Crystal  Case  Theory  Remark  dE_f/dε for biaxial strain in the (001) plane, tension positive, q = 0 [meV/%]  Strain derivative of the defect formation energy for uniaxial stress along [100] (tensile strain positive), charge state 0, minimum over defect orientations [meV/%]  Strain sensitivity of the defect formation energy under [100] uniaxial tensile stress, signed maximum over orientations (q = 0) [meV/%]
alpha-quartz silica  technetium substituting for silicon (Tc_Si), lowest-energy configuration for each charge state  hybrid DFT (HSE06)  the spin is unsure; the supercell may bias an open shell's anisotropy; not checked against measurements  -20  -12  -7